{"compound": "gaseous CoCl(NH2)⁺", "system": "quintet, cation of: amidochlorocobalt", "method": "PBE0-D3(BJ)//ωB97X-D3(BJ)", "remark": "the triplet is spin-contaminated, so the true gap may differ much; a ground state's spin is unsure", "relative electronic energy of the triplet (quintet = 0) [eV]": 0.15}
{"compound": "gaseous HfCl3(SMe)", "system": "name: trichloro(methanethiolato)hafnium", "method": "ωB97M-V without VV10//ωB97X-D3(BJ)", "remark": "not checked against measurements", "mean static electronic polarisability [Å³]": 16.9}